Task: estimate the HSE result for Ta2CoIrSi2 (P-4m2).
Answer: cell volume per atom 15.8 Å3/atom

Task: estimate the BEEF-vdW result for RhSbS (Pmn21, no. 31).
Answer: cell volume per atom 19.9 Å3/atom

Task: estimate the PET-MAD-S 1.6 (machine-learned potential) result for CdHg4S2Se3 (Imm2).
Answer: cell volume per atom 28.1 Å3/atom

Q: What does GGA-PBEsol give for Pt9AlSn2 (P4/mmm, no. 123)?
A: The cell volume per atom is 15.6 Å3/atom.

Q: What does GGA-PBEsol give for PbCuPt2O6 (Cmmm, no. 65)?
A: The cell volume per atom is 12.1 Å3/atom.

Task: estimate the PET-MAD-S 1.6 (machine-learned potential) result for ZrNbO4 (R-3m, no. 166) (uniaxially strained by +1% along [0001]).
Answer: cell volume per atom 10.6 Å3/atom

Task: estimate the MACE-MPA-0 (machine-learned potential) result for Ti2NbVSi4 (Pmmm, no. 47).
Answer: cell volume per atom 14.5 Å3/atom

Task: estimate the rev-vdW-DF2 result for AlBNSb (P3m1) (at 2 GPa).
Answer: cell volume per atom 14.7 Å3/atom